Relaxed structures from a DFT study of interstitial O near the interface of SiO2 on 4H-SiC(11-20)

They can include metastable forms and reference structures, such as a clean host or a free molecule. Learned potentials proposed many of the starting structures, and made any amorphous part.

A periodic cell (C80H4O58Si106), relaxed in HSE06:
248
Lattice="10.6618 0 0 0 10.0772 0 0.455 0.5969 26.1351" pbc="T T T"
C 8.104 2.124 0.531
Si 2.796 0.164 0.626
C 2.809 2.083 0.602
C 6.421 9.525 0.615
Si 8.119 0.22 0.721
Si 4.57 5.193 0.712
C 4.552 7.084 0.659
C 10.052 7.232 0.74
Si 6.345 7.628 0.667
Si 1.012 2.644 0.771
Si 6.33 2.736 0.767
C 0.931 4.54 0.775
C 6.335 4.607 0.817
Si 9.922 5.363 0.786
C 1.077 9.524 0.752
Si 1.176 7.681 0.889
Si 9.014 2.739 2.135
Si 0.123 0.181 2.221
Si 5.446 0.158 2.152
C 5.454 2.046 2.249
Si 3.69 2.676 2.181
C 3.68 4.56 2.224
C 7.273 7.116 2.218
Si 3.718 7.721 2.242
Si 9.047 7.781 2.23
C 3.672 9.624 2.189
C 9.014 9.667 2.228
C 0.109 2.064 2.259
C 9.024 4.63 2.263
Si 1.909 5.171 2.28
Si 7.249 5.234 2.302
C 1.984 7.04 2.369
Si 2.795 0.177 3.735
C 2.784 2.068 3.727
C 8.124 2.098 3.71
C 6.352 9.627 3.712
Si 8.121 0.206 3.75
Si 1.005 2.689 3.785
Si 6.343 2.692 3.769
C 1.011 4.571 3.806
C 6.344 4.582 3.795
Si 4.575 5.21 3.755
Si 9.909 5.224 3.795
C 4.612 7.109 3.76
C 9.915 7.125 3.775
Si 1.033 7.73 3.815
Si 6.377 7.743 3.752
C 1.023 9.619 3.756
Si 0.125 0.179 5.296
Si 5.456 0.179 5.266
C 0.117 2.069 5.312
C 5.452 2.071 5.296
Si 3.675 2.694 5.269
Si 9.008 2.705 5.277
C 3.68 4.583 5.275
C 9.014 4.592 5.313
Si 1.909 5.214 5.321
Si 7.241 5.22 5.309
C 1.919 7.109 5.336
C 7.252 7.116 5.291
Si 3.695 7.736 5.285
Si 9.02 7.746 5.303
C 3.682 9.624 5.273
C 9.007 9.636 5.287
Si 2.787 0.18 6.81
Si 8.118 0.186 6.823
C 2.781 2.071 6.804
C 8.115 2.079 6.818
Si 1.006 2.697 6.846
Si 6.339 2.701 6.83
C 6.348 4.589 6.825
Si 4.575 5.22 6.793
Si 9.907 5.222 6.84
C 4.581 7.114 6.81
C 9.91 7.118 6.837
Si 6.354 7.742 6.817
C 1.011 9.627 6.835
C 6.343 9.63 6.809
C 1.014 4.585 6.851
Si 1.022 7.738 6.855
Si 3.667 2.698 8.336
C 3.679 4.584 8.297
Si 7.247 5.224 8.344
C 7.245 7.119 8.348
Si 3.685 7.744 8.337
C 3.672 9.63 8.345
Si 5.448 10.262 8.348
C 5.444 2.079 8.367
C 10.774 2.076 8.389
Si 9.001 2.704 8.363
C 9.019 4.592 8.365
Si 1.909 5.217 8.38
C 1.912 7.114 8.384
Si 9.018 7.742 8.369
C 9.003 9.631 8.361
Si 10.778 10.259 8.375
Si 4.575 5.227 9.79
C 2.763 2.066 9.864
C 8.105 2.08 9.901
Si 0.993 2.699 9.937
Si 6.331 2.709 9.906
C 1.024 4.586 9.928
C 6.358 4.599 9.862
Si 9.924 5.22 9.895
C 4.581 7.122 9.85
C 9.914 7.115 9.903
Si 1.019 7.737 9.919
Si 6.358 7.75 9.876
C 0.997 9.629 9.916
C 6.332 9.638 9.888
Si 2.769 10.256 9.879
Si 8.112 10.261 9.897
C 3.676 4.586 11.262
Si 3.643 2.703 11.374
Si 8.989 2.701 11.44
C 9.059 4.589 11.422
Si 7.302 5.23 11.367
C 7.277 7.129 11.4
Si 3.674 7.745 11.374
Si 9.045 7.746 11.446
C 3.651 9.631 11.413
C 8.993 9.633 11.435
Si 5.418 10.274 11.417
C 5.414 2.088 11.452
C 10.758 2.078 11.506
Si 1.914 5.217 11.481
C 1.907 7.112 11.455
Si 10.77 10.255 11.469
Si 4.709 5.238 12.633
C 6.408 4.595 12.844
C 4.64 7.068 12.814
C 2.716 2.066 12.913
Si 6.36 7.775 12.903
C 8.046 2.059 12.959
Si 6.301 2.719 13.006
Si 9.915 5.229 12.989
C 9.925 7.114 13.014
Si 1.064 7.708 13.036
C 0.985 9.611 13.014
C 6.276 9.661 12.951
Si 2.748 10.246 12.963
Si 8.056 10.245 12.956
Si 0.975 2.725 13.076
C 1.064 4.608 13.101
O 3.917 4.489 13.802
Si 3.588 2.898 14.274
Si 8.91 2.733 14.421
Si 7.128 5.302 14.402
Si 3.838 7.637 14.353
C 3.683 9.496 14.425
C 8.938 9.569 14.442
C 8.898 4.617 14.458
C 7.176 7.168 14.462
Si 8.933 7.716 14.509
Si 5.386 10.246 14.534
Si 10.661 10.201 14.516
C 10.661 2.039 14.611
C 5.274 2.095 14.606
C 2.085 7.11 14.559
Si 1.884 5.185 14.822
H 8.438 9.955 15.337
O 6.076 4.951 15.587
C 2.988 3.851 15.735
O 4.71 7.295 15.717
O 2.99 9.527 15.708
O 0.51 9.385 15.842
O 6.148 9.499 15.791
O 8.352 2.306 15.917
O 0.67 5.197 15.895
Si 9.749 5.359 15.94
O 9.465 6.966 15.898
Si 6.239 7.854 15.948
Si 1.787 8.384 15.934
O 10.877 2.472 16.007
O 5.502 2.569 15.964
Si 4.845 4.084 16.219
H 2.475 3.416 16.591
Si 9.525 2.82 16.931
O 9.332 4.427 17.213
O 1.738 7.612 17.339
O 6.895 7.521 17.405
O 4.704 4.696 17.682
O 9.505 2.092 18.337
Si 1.805 7.747 18.938
Si 7.186 8.088 18.914
O 8.642 8.818 18.978
Si 4.729 4.256 19.203
O 3.379 7.996 19.229
O 5.909 9.047 19.205
O 4.168 2.767 19.343
O 0.679 8.838 19.347
O 6.273 4.283 19.604
O 3.716 10.403 19.629
O 1.499 6.41 19.805
Si 9.341 2.084 19.938
Si 4.444 9.011 19.878
Si 9.888 9.163 19.979
O 3.841 5.24 20.087
O 7.234 7.01 20.12
O 1.813 2.06 20.249
Si 3.385 1.731 20.269
O 9.808 0.632 20.393
O 7.836 2.373 20.42
O 10.241 3.194 20.679
Si 6.997 3.656 20.893
Si 2.509 5.696 20.859
Si 1.039 2.994 21.314
O 9.775 8.403 21.391
O 4.609 8.665 21.442
O 1.738 4.434 21.481
O 7.839 4.876 21.506
Si 7.21 6.359 21.606
O 3.789 1.758 21.824
O 5.882 3.258 21.963
O 3.026 6.651 22.063
O 5.684 6.381 22.163
Si 4.435 7.383 22.407
O 8.106 7.076 22.738
Si 5.027 2.163 22.753
O 1.026 2.303 22.788
Si 9.032 8.385 22.814
O 5.926 0.875 23.031
O 8.071 9.634 23.123
Si 7.236 0.661 23.949
O 4.438 7.898 23.931
O 8.081 2.044 23.957
O 10.162 8.292 23.973
O 4.496 2.808 24.115
O 10.049 3.772 24.056
Si 0.865 3.134 24.166
O 2.227 4.022 24.357
O 7.601 4.568 24.457
Si 8.656 3.318 24.769
Si 3.627 3.657 25.152
Si 3.967 8.362 25.389
Si 10.308 8.989 25.414
O 6.502 10.463 25.396
O 4.328 5.081 25.53
Si 7.774 5.802 25.518
O 7.454 7.421 25.477
O 0.967 9.965 25.545
O 3.874 9.998 25.492
O 9.149 10.118 25.535
O 0.763 2.457 25.637
H 6.021 2.894 25.735
O 9.382 5.654 25.686
O 2.478 7.757 25.707
H 1.909 5.531 26.037

A periodic cell (C80H4O58Si106, charge -1, net moment 1 μB), relaxed in HSE06:
248
Lattice="10.6618 0 0 0 10.0772 0 0.455 0.5969 26.1351" pbc="T T T"
C 8.099 2.124 0.534
Si 2.792 0.163 0.628
C 2.807 2.084 0.602
C 6.416 9.526 0.621
Si 8.114 0.22 0.727
Si 4.566 5.194 0.718
C 4.546 7.084 0.657
C 10.046 7.232 0.741
Si 6.339 7.629 0.671
Si 1.009 2.644 0.773
Si 6.325 2.737 0.773
C 0.926 4.541 0.778
C 6.331 4.607 0.822
Si 9.917 5.363 0.792
C 1.072 9.525 0.752
Si 1.171 7.681 0.891
Si 9.01 2.739 2.142
Si 0.119 0.181 2.225
Si 5.441 0.158 2.159
Si 3.686 2.677 2.187
C 3.676 4.56 2.229
C 7.268 7.116 2.22
Si 3.713 7.722 2.244
Si 9.042 7.781 2.235
C 3.667 9.625 2.189
C 9.01 9.667 2.231
C 5.45 2.046 2.252
C 0.105 2.064 2.26
C 9.02 4.63 2.266
Si 1.904 5.171 2.285
Si 7.244 5.234 2.31
C 1.979 7.041 2.368
Si 2.791 0.178 3.741
C 2.78 2.069 3.73
C 8.12 2.099 3.713
C 6.348 9.627 3.714
Si 8.117 0.206 3.757
Si 1 2.69 3.79
Si 6.339 2.692 3.777
C 1.007 4.572 3.807
C 6.339 4.582 3.8
Si 4.569 5.211 3.766
Si 9.904 5.224 3.802
C 4.607 7.11 3.759
C 9.91 7.125 3.775
Si 1.029 7.73 3.819
Si 6.373 7.743 3.758
C 1.019 9.62 3.756
Si 0.122 0.18 5.302
Si 5.452 0.179 5.274
C 0.113 2.07 5.313
C 5.448 2.071 5.301
Si 3.67 2.695 5.281
Si 9.003 2.705 5.285
C 3.675 4.585 5.285
C 9.008 4.592 5.316
Si 1.904 5.214 5.328
Si 7.234 5.22 5.32
C 1.915 7.11 5.334
C 7.248 7.116 5.292
Si 3.691 7.737 5.29
Si 9.017 7.746 5.309
C 3.678 9.625 5.273
C 9.003 9.636 5.288
Si 2.784 0.182 6.818
Si 8.115 0.186 6.831
C 2.777 2.074 6.81
C 8.11 2.079 6.82
Si 6.334 2.7 6.843
C 6.341 4.589 6.833
Si 4.567 5.22 6.814
Si 9.901 5.222 6.849
C 4.578 7.115 6.806
C 9.907 7.118 6.835
Si 6.351 7.742 6.825
C 1.008 9.628 6.833
C 6.34 9.63 6.811
Si 1.001 2.698 6.854
C 1.009 4.587 6.85
Si 1.019 7.739 6.859
C 3.672 4.586 8.32
C 7.244 7.118 8.348
Si 3.683 7.744 8.339
C 3.669 9.632 8.344
C 5.44 2.078 8.372
C 10.771 2.077 8.388
Si 3.661 2.7 8.356
Si 8.997 2.703 8.374
C 9.01 4.592 8.367
Si 1.9 5.219 8.388
Si 7.238 5.223 8.362
C 1.91 7.116 8.379
Si 9.017 7.742 8.375
C 9.001 9.631 8.361
Si 5.445 10.262 8.359
Si 10.776 10.261 8.381
Si 4.567 5.222 9.833
C 4.58 7.118 9.836
C 2.764 2.081 9.879
C 8.099 2.079 9.902
Si 0.991 2.703 9.946
Si 6.324 2.705 9.923
C 1.011 4.59 9.921
C 6.347 4.595 9.874
Si 9.908 5.22 9.907
C 9.917 7.116 9.897
Si 1.024 7.739 9.924
Si 6.356 7.744 9.884
C 0.999 9.632 9.91
C 6.332 9.634 9.889
Si 2.769 10.273 9.887
Si 8.11 10.261 9.904
C 3.677 4.583 11.321
Si 3.648 2.708 11.427
C 9.024 4.589 11.427
Si 7.256 5.222 11.403
C 1.919 7.114 11.446
C 7.287 7.121 11.393
Si 9.05 7.743 11.444
Si 3.683 7.77 11.357
C 3.652 9.642 11.399
C 8.997 9.633 11.431
Si 5.42 10.274 11.428
C 5.416 2.083 11.458
C 10.749 2.079 11.499
Si 8.98 2.703 11.45
Si 1.91 5.214 11.479
Si 10.773 10.26 11.468
Si 4.623 5.324 12.721
C 4.686 7.163 12.755
C 2.721 2.05 12.909
C 6.32 4.595 12.893
Si 6.388 7.793 12.893
C 6.311 9.665 12.945
C 8.035 2.074 12.969
Si 6.255 2.712 13.039
C 1.058 4.599 13.049
Si 9.927 5.223 12.976
C 9.931 7.111 12.995
Si 1.071 7.71 13.038
C 0.984 9.61 13
Si 2.749 10.232 12.966
Si 8.073 10.259 12.961
Si 0.997 2.731 13.062
O 3.653 5.148 13.954
Si 3.834 7.606 14.324
Si 8.926 2.746 14.418
C 8.916 4.623 14.448
Si 7.139 5.289 14.412
C 3.71 9.476 14.43
C 8.96 9.566 14.44
C 2.058 7.154 14.543
C 7.198 7.155 14.457
Si 8.958 7.708 14.499
Si 5.424 10.2 14.536
Si 10.682 10.213 14.508
C 5.3 2.026 14.62
C 10.676 2.045 14.594
Si 3.401 2.29 14.613
Si 2.068 5.156 14.691
H 8.46 9.947 15.337
O 6.101 4.907 15.597
C 3.033 3.769 15.676
O 4.726 7.262 15.689
O 3.054 9.47 15.739
O 0.774 5.163 15.758
O 0.55 9.441 15.848
O 6.178 9.459 15.801
O 8.387 2.337 15.93
Si 9.871 5.357 15.883
O 9.538 6.963 15.87
Si 6.245 7.814 15.932
Si 1.792 8.388 15.911
O 10.917 2.447 15.996
O 5.537 2.518 15.969
Si 4.84 4.028 16.155
H 2.545 3.398 16.582
Si 9.587 2.842 16.915
O 9.46 4.453 17.19
O 1.708 7.62 17.329
O 6.894 7.481 17.405
O 4.692 4.647 17.634
O 9.546 2.122 18.332
Si 1.782 7.751 18.917
Si 7.177 8.07 18.896
O 8.628 8.811 18.973
Si 4.716 4.259 19.158
O 3.355 7.998 19.229
O 5.897 9.028 19.19
O 4.17 2.77 19.366
O 0.665 8.846 19.354
O 6.253 4.31 19.595
O 3.721 10.404 19.634
O 1.476 6.418 19.8
Si 9.34 2.098 19.919
Si 4.434 9.002 19.863
O 3.826 5.254 20.037
Si 9.871 9.168 19.97
O 7.228 7.013 20.125
Si 3.381 1.728 20.272
O 1.806 2.048 20.254
O 9.78 0.637 20.384
O 7.829 2.392 20.382
O 10.233 3.192 20.697
Si 2.503 5.698 20.828
Si 6.982 3.664 20.868
Si 1.038 2.994 21.31
O 9.759 8.416 21.39
O 4.608 8.657 21.432
O 1.746 4.431 21.463
O 7.828 4.873 21.503
Si 7.204 6.357 21.604
O 3.777 1.751 21.832
O 5.88 3.248 21.947
O 3.025 6.639 22.046
O 5.68 6.377 22.17
Si 4.427 7.378 22.397
Si 5.021 2.167 22.747
O 8.102 7.071 22.739
O 1.028 2.31 22.791
Si 9.021 8.386 22.812
O 5.916 0.878 23.038
O 8.056 9.63 23.132
O 4.419 7.897 23.923
Si 7.227 0.663 23.953
O 8.077 2.043 23.961
O 10.152 8.295 23.973
O 4.496 2.822 24.109
O 10.044 3.772 24.06
Si 0.862 3.139 24.167
O 2.223 4.028 24.36
O 7.597 4.568 24.461
Si 8.651 3.317 24.773
Si 3.625 3.659 25.152
Si 3.96 8.36 25.385
Si 10.3 8.988 25.415
O 6.496 10.467 25.402
O 4.324 5.083 25.535
Si 7.769 5.802 25.523
O 7.449 7.421 25.48
O 0.96 9.965 25.546
O 3.867 9.996 25.491
O 9.143 10.118 25.539
O 0.761 2.459 25.637
H 6.017 2.898 25.738
O 9.378 5.654 25.689
O 2.47 7.758 25.707
H 1.904 5.533 26.04

A periodic cell (C80H4O58Si106, charge -2), relaxed in HSE06:
248
Lattice="10.6618 0 0 0 10.0772 0 0.455 0.5969 26.1351" pbc="T T T"
C 8.104 2.124 0.534
Si 2.797 0.16 0.628
C 2.812 2.083 0.599
C 6.42 9.526 0.624
Si 8.118 0.219 0.731
Si 4.57 5.194 0.724
C 4.55 7.084 0.657
C 10.05 7.231 0.742
Si 6.343 7.628 0.674
Si 1.013 2.642 0.774
Si 6.33 2.736 0.776
C 0.931 4.539 0.778
C 6.336 4.607 0.824
Si 9.92 5.362 0.796
C 1.076 9.523 0.751
Si 1.174 7.68 0.895
Si 9.015 2.737 2.146
Si 0.125 0.179 2.228
Si 5.446 0.157 2.163
Si 3.69 2.675 2.189
C 3.68 4.559 2.23
C 7.273 7.115 2.219
Si 3.718 7.72 2.248
Si 9.047 7.78 2.239
C 3.672 9.624 2.187
C 9.016 9.666 2.23
C 5.455 2.045 2.251
C 0.11 2.062 2.257
C 9.025 4.629 2.267
Si 1.909 5.169 2.289
Si 7.249 5.233 2.315
C 1.983 7.039 2.368
Si 2.796 0.176 3.743
C 2.785 2.067 3.725
C 8.125 2.097 3.711
C 6.353 9.625 3.713
Si 8.123 0.204 3.76
Si 1.006 2.688 3.793
Si 6.343 2.69 3.781
C 1.012 4.57 3.808
C 6.345 4.58 3.801
Si 4.574 5.209 3.772
Si 9.909 5.222 3.807
C 4.612 7.108 3.756
C 9.915 7.123 3.774
Si 1.034 7.728 3.824
Si 6.378 7.741 3.763
C 1.024 9.617 3.754
Si 0.127 0.177 5.306
Si 5.457 0.177 5.278
C 0.118 2.067 5.31
C 5.454 2.069 5.298
Si 3.676 2.693 5.281
Si 9.009 2.703 5.289
C 3.681 4.582 5.285
C 9.014 4.59 5.315
Si 1.909 5.212 5.335
Si 7.239 5.218 5.328
C 1.92 7.108 5.334
C 7.253 7.114 5.29
Si 3.696 7.734 5.293
Si 9.022 7.743 5.313
C 3.683 9.622 5.268
C 9.008 9.634 5.285
Si 2.79 0.18 6.821
Si 8.12 0.183 6.834
C 2.783 2.071 6.799
C 8.115 2.076 6.816
Si 6.339 2.698 6.848
C 6.347 4.586 6.835
Si 4.573 5.217 6.825
C 4.584 7.111 6.801
C 9.912 7.116 6.833
Si 6.355 7.738 6.83
C 1.013 9.625 6.831
C 6.345 9.627 6.807
Si 1.008 2.696 6.858
C 1.015 4.584 6.852
Si 9.905 5.219 6.856
Si 1.025 7.736 6.867
C 3.682 4.583 8.326
C 7.249 7.115 8.345
Si 3.689 7.739 8.342
C 3.675 9.626 8.335
C 5.448 2.075 8.368
C 10.775 2.075 8.383
Si 3.67 2.699 8.35
Si 9.002 2.701 8.376
C 9.011 4.589 8.366
Si 1.911 5.216 8.399
Si 7.238 5.22 8.375
C 1.916 7.113 8.379
Si 9.021 7.739 8.379
C 9.006 9.628 8.356
Si 5.449 10.258 8.362
Si 10.782 10.259 8.386
C 2.772 2.067 9.845
C 4.583 7.114 9.825
C 8.106 2.076 9.896
Si 1.006 2.701 9.944
Si 6.328 2.704 9.933
C 1.015 4.588 9.92
C 6.347 4.592 9.885
Si 4.564 5.228 9.868
Si 9.915 5.218 9.91
C 9.925 7.113 9.891
Si 1.032 7.737 9.936
Si 6.355 7.739 9.89
C 1.004 9.629 9.908
C 6.337 9.63 9.882
Si 2.778 10.261 9.888
Si 8.112 10.258 9.906
C 3.645 4.58 11.325
Si 3.64 2.701 11.403
Si 9 2.703 11.442
C 9.037 4.586 11.422
Si 7.262 5.229 11.418
C 7.296 7.121 11.383
Si 3.709 7.735 11.38
Si 9.047 7.74 11.438
C 3.658 9.62 11.39
C 9.004 9.63 11.422
Si 5.421 10.263 11.431
C 5.422 2.077 11.458
C 10.767 2.086 11.491
Si 1.907 5.223 11.487
C 1.913 7.117 11.46
Si 10.777 10.266 11.47
C 4.715 7.098 12.722
C 2.703 1.988 12.857
C 8.075 2.059 12.945
C 6.385 4.584 12.903
Si 4.571 5.074 12.875
Si 6.366 7.766 12.887
C 6.314 9.649 12.938
Si 6.302 2.71 13.041
Si 9.931 5.224 12.976
C 9.909 7.107 12.986
Si 1.038 7.73 13.048
C 0.971 9.618 13.001
Si 2.763 10.2 12.966
Si 8.071 10.246 12.954
Si 1.019 2.725 13.07
C 1.072 4.609 13.073
Si 3.8 2.904 14.006
O 3.605 5.644 14.118
Si 3.791 7.462 14.298
Si 8.935 2.741 14.403
Si 7.147 5.28 14.424
C 3.705 9.419 14.408
C 8.956 9.556 14.437
C 8.935 4.618 14.46
C 7.188 7.145 14.47
Si 8.944 7.698 14.499
Si 5.399 10.176 14.521
Si 10.666 10.227 14.508
C 5.368 1.976 14.6
C 10.68 2.052 14.585
C 1.928 7.232 14.588
Si 2.014 5.228 14.744
H 8.44 9.938 15.325
C 3.084 3.757 15.483
O 6.101 4.881 15.612
O 4.695 7.29 15.729
O 3.015 9.548 15.69
O 6.179 9.461 15.796
O 8.393 2.322 15.918
O 0.784 5.132 15.86
Si 9.871 5.349 15.903
O 9.543 6.954 15.872
Si 6.213 7.821 15.926
Si 1.761 8.478 15.907
O 0.523 9.542 15.899
O 5.511 2.472 15.961
O 10.924 2.452 15.989
Si 4.835 3.981 16.137
H 2.602 3.077 16.193
Si 9.589 2.832 16.899
O 9.433 4.437 17.202
O 1.706 7.709 17.341
O 6.875 7.495 17.414
O 4.615 4.567 17.623
O 9.566 2.101 18.319
Si 1.772 7.789 18.921
Si 7.162 8.094 18.888
O 8.619 8.829 18.979
Si 4.684 4.237 19.152
O 5.884 9.057 19.202
O 3.353 7.978 19.266
O 4.251 2.72 19.42
O 0.666 8.889 19.388
O 6.215 4.387 19.602
O 3.654 10.383 19.672
O 1.439 6.453 19.797
Si 9.323 2.107 19.897
Si 4.423 9.004 19.875
O 3.745 5.198 20.018
Si 9.857 9.188 19.977
O 7.218 7.047 20.134
Si 3.379 1.727 20.299
O 1.821 2.118 20.252
O 7.803 2.431 20.318
O 9.737 0.653 20.409
O 10.209 3.196 20.692
Si 6.962 3.692 20.838
Si 2.459 5.717 20.818
Si 1.014 3.028 21.31
O 9.748 8.423 21.394
O 4.619 8.665 21.446
O 1.671 4.484 21.492
O 7.82 4.884 21.492
Si 7.195 6.369 21.597
O 3.764 1.741 21.864
O 5.878 3.246 21.927
O 3.02 6.649 22.027
O 5.67 6.371 22.166
Si 4.422 7.377 22.393
Si 5.026 2.174 22.746
O 8.091 7.074 22.743
O 1.02 2.322 22.782
Si 9.014 8.386 22.815
O 5.924 0.888 23.042
O 8.053 9.631 23.14
O 4.413 7.885 23.924
Si 7.231 0.669 23.959
O 8.086 2.046 23.962
O 10.148 8.293 23.975
O 4.517 2.841 24.109
O 10.049 3.78 24.066
Si 0.867 3.144 24.165
O 2.233 4.026 24.355
O 7.603 4.57 24.462
Si 8.656 3.32 24.778
Si 3.633 3.662 25.155
Si 3.962 8.355 25.387
Si 10.302 8.987 25.418
O 6.499 10.472 25.406
O 4.326 5.087 25.538
Si 7.772 5.802 25.527
O 7.451 7.421 25.48
O 0.962 9.964 25.544
O 3.869 9.992 25.488
O 9.146 10.118 25.54
O 0.769 2.459 25.632
H 6.025 2.902 25.738
O 9.381 5.657 25.692
O 2.471 7.756 25.708
H 1.908 5.533 26.041

A periodic cell (C80H4O58Si106, charge -2), relaxed in HSE06:
248
Lattice="10.6618 0 0 0 10.0772 0 0.455 0.5969 26.1351" pbc="T T T"
C 8.104 2.118 0.538
Si 2.8 0.152 0.633
C 2.823 2.077 0.593
C 6.417 9.522 0.625
Si 8.118 0.212 0.735
Si 4.571 5.19 0.734
C 4.551 7.078 0.664
C 10.051 7.224 0.748
Si 6.343 7.623 0.679
Si 1.021 2.637 0.777
Si 6.33 2.729 0.784
C 0.933 4.533 0.783
C 6.336 4.6 0.831
Si 9.921 5.355 0.803
C 1.078 9.516 0.755
Si 1.175 7.672 0.901
Si 5.448 0.149 2.172
Si 0.127 0.172 2.233
Si 3.695 2.667 2.195
Si 9.019 2.73 2.152
C 3.683 4.552 2.24
C 7.273 7.109 2.226
Si 9.048 7.773 2.246
C 3.674 9.617 2.196
C 9.016 9.659 2.236
C 5.459 2.037 2.259
C 0.117 2.056 2.26
C 9.027 4.622 2.274
Si 1.911 5.162 2.297
Si 7.251 5.226 2.323
Si 3.72 7.713 2.258
C 1.985 7.032 2.373
C 2.789 2.059 3.734
C 8.129 2.089 3.717
C 6.356 9.617 3.723
Si 2.799 0.168 3.754
Si 8.126 0.197 3.768
Si 1.009 2.681 3.799
Si 6.348 2.683 3.79
C 1.016 4.562 3.814
C 6.348 4.573 3.811
Si 4.577 5.2 3.785
Si 9.911 5.214 3.816
C 4.614 7.1 3.77
C 9.917 7.116 3.781
Si 1.037 7.72 3.829
Si 6.38 7.733 3.774
C 1.027 9.61 3.759
Si 0.131 0.17 5.312
Si 5.46 0.168 5.29
C 0.123 2.06 5.315
C 5.458 2.06 5.307
Si 3.68 2.684 5.295
Si 9.013 2.695 5.297
C 3.686 4.574 5.298
C 9.017 4.582 5.323
Si 1.913 5.204 5.344
Si 7.242 5.208 5.341
C 1.923 7.1 5.337
C 7.255 7.105 5.302
Si 3.699 7.724 5.312
Si 9.024 7.734 5.322
C 3.687 9.613 5.283
C 9.012 9.626 5.293
Si 2.795 0.168 6.838
Si 8.123 0.175 6.843
C 2.789 2.061 6.816
C 8.12 2.068 6.824
Si 4.574 5.206 6.845
C 4.585 7.1 6.826
C 9.915 7.107 6.84
Si 6.356 7.727 6.846
C 1.018 9.617 6.835
C 6.348 9.616 6.82
Si 1.013 2.692 6.864
Si 6.344 2.689 6.858
C 1.023 4.578 6.857
C 6.351 4.577 6.852
Si 9.914 5.21 6.864
Si 1.03 7.727 6.869
C 3.682 4.575 8.344
C 5.451 2.063 8.378
C 10.782 2.072 8.385
Si 3.672 2.689 8.373
Si 9.012 2.696 8.383
C 9.023 4.581 8.373
Si 1.906 5.204 8.424
Si 7.253 5.209 8.393
C 1.917 7.104 8.376
C 7.249 7.104 8.362
Si 3.692 7.718 8.378
Si 9.02 7.729 8.385
C 3.682 9.608 8.359
C 9.011 9.62 8.362
Si 5.454 10.246 8.378
Si 10.785 10.262 8.385
C 2.775 2.041 9.874
C 8.113 2.063 9.902
Si 1.012 2.711 9.95
Si 6.339 2.692 9.935
C 1.031 4.585 9.944
C 6.365 4.577 9.899
Si 4.589 5.183 9.89
Si 9.929 5.207 9.925
C 4.591 7.089 9.88
C 9.916 7.106 9.894
Si 1.019 7.746 9.909
Si 6.358 7.721 9.912
C 1.002 9.63 9.899
C 6.344 9.613 9.899
Si 2.782 10.24 9.909
Si 8.118 10.247 9.911
C 3.753 4.482 11.329
Si 3.676 2.669 11.405
Si 8.999 2.699 11.448
C 8.988 4.582 11.417
C 7.284 7.108 11.42
C 1.895 7.154 11.401
Si 3.699 7.71 11.434
Si 9.05 7.728 11.446
C 3.678 9.611 11.436
C 9.004 9.618 11.431
Si 5.445 10.251 11.448
C 5.454 2.052 11.464
C 10.758 2.059 11.474
Si 7.22 5.207 11.464
Si 10.776 10.256 11.456
Si 1.988 5.229 11.603
C 2.732 2.046 12.898
Si 9.889 5.204 12.947
C 4.718 7.102 12.89
Si 6.408 7.769 12.941
C 8.085 2.059 12.978
Si 0.982 2.707 13.041
Si 6.319 2.709 13.028
C 0.899 4.52 13.024
C 6.343 4.585 13.009
Si 4.469 5.181 13.013
O 2.838 5.7 13.043
C 9.941 7.103 12.98
Si 1.075 7.749 13.01
C 0.986 9.634 12.997
C 6.328 9.649 12.968
Si 2.763 10.245 12.981
Si 8.092 10.243 12.968
Si 3.574 2.58 14.447
Si 8.97 2.75 14.427
Si 3.836 7.696 14.38
C 8.987 9.552 14.445
C 8.994 4.624 14.478
Si 2.021 5.338 14.494
Si 7.247 5.3 14.486
C 7.259 7.166 14.497
Si 9.019 7.694 14.503
C 3.719 9.548 14.482
Si 10.684 10.232 14.502
C 5.382 2.027 14.565
C 10.702 2.032 14.578
C 2.025 7.295 14.596
Si 5.455 10.227 14.552
C 3.77 4.408 14.712
H 8.485 9.93 15.342
H 2.891 1.962 15.603
O 4.746 7.305 15.738
O 0.974 5.093 15.776
O 9.697 6.94 15.837
O 6.213 9.479 15.815
O 3.066 9.556 15.797
O 5.587 2.628 15.876
O 6.428 5.01 15.875
Si 10.045 5.332 15.864
Si 6.281 7.833 15.942
O 0.551 9.56 15.896
O 0.346 2.446 15.963
O 8.466 2.351 15.963
Si 5.03 4.193 16.009
Si 1.778 8.502 15.956
Si 9.707 2.841 16.904
O 9.634 4.452 17.194
O 6.917 7.529 17.431
O 1.68 7.724 17.374
O 4.428 4.527 17.474
O 9.696 2.115 18.327
Si 7.159 8.142 18.905
Si 4.588 4.247 19.02
Si 1.742 7.823 18.956
O 8.608 8.885 18.996
O 5.86 9.082 19.191
O 3.326 7.999 19.286
O 4.155 2.745 19.359
O 0.648 8.941 19.409
O 6.131 4.394 19.454
O 3.642 10.399 19.675
O 1.391 6.493 19.831
Si 9.33 2.147 19.881
O 3.692 5.235 19.907
Si 4.407 9.022 19.884
Si 9.839 9.237 20.005
O 7.201 7.097 20.143
O 7.784 2.49 20.162
Si 3.338 1.746 20.28
O 1.769 2.095 20.258
O 9.694 0.696 20.445
O 10.179 3.224 20.73
Si 6.904 3.72 20.694
Si 2.447 5.723 20.79
Si 0.995 3.031 21.318
O 7.767 4.89 21.379
O 9.731 8.454 21.409
O 1.691 4.474 21.467
O 4.617 8.672 21.451
Si 7.185 6.376 21.583
O 3.747 1.775 21.841
O 5.859 3.241 21.809
O 3.034 6.631 22.005
O 5.669 6.376 22.167
Si 4.418 7.378 22.392
Si 5.025 2.212 22.7
O 8.109 7.039 22.732
O 1.017 2.328 22.79
Si 8.996 8.379 22.829
O 5.917 0.928 23.031
O 8.006 9.601 23.16
O 4.401 7.879 23.924
Si 7.21 0.674 23.959
O 8.093 2.035 23.963
O 10.134 8.29 23.982
O 4.541 2.907 24.062
O 10.048 3.778 24.075
Si 0.867 3.143 24.174
O 2.233 4.025 24.36
O 7.603 4.563 24.463
Si 8.656 3.311 24.782
Si 3.643 3.667 25.146
Si 3.96 8.346 25.393
Si 10.301 8.981 25.425
O 6.49 10.479 25.41
O 4.323 5.093 25.547
Si 7.771 5.793 25.533
O 7.448 7.412 25.483
O 0.963 9.957 25.548
O 3.87 9.984 25.492
O 9.146 10.113 25.546
O 0.772 2.453 25.638
H 6.022 2.898 25.745
O 9.38 5.651 25.7
O 2.47 7.748 25.712
H 1.91 5.529 26.048
